| Crystal | Case | Theory | Remark | Log10 of the net rate per site in s⁻¹, ignoring competing reactions (150 °C) | Log10 of the net rate per site in s⁻¹, ignoring competing reactions (250 °C) | Log10 of the net rate per site in s⁻¹, ignoring competing reactions (350 °C) |
|---|---|---|---|---|---|---|
| a-HfO2 with a surface OH coverage of 6.7 per nm² | reaction O-H* + Hf(OtBu)4 → O-Hf(OtBu)3* + tBuOH (Hf(OtBu)4 = tetrakis(tert-butoxo)hafnium) at a full inhibitor layer of (dimethylamino)trimethylsilane (bound by SiMe3(NMe2) + H* → SiC3H9* + C2H7N; 2.5 per nm²), 1.19 nm² cell, gas at 10 Pa | transition-state theory on rev-vdW-DF2//r2SCAN+rVV10 | not checked against measurements; a surface atom is drawn up, over an unknown barrier; an unconfirmed saddle; crowded by its periodic images; one patch of a glass that a learned potential made; the top may be a constrained point on the way into the layer; with estimated vibrations | -15.3 | -13.7 | -12.5 |